formula	symmetry	method	bulk modulus [GPa]
TiMoN	P4/nmm, no. 129	r2SCAN meta-GGA	260
HfNb2MoC4	C2/m, no. 12	MACE-MPA-0 (machine-learned potential)	326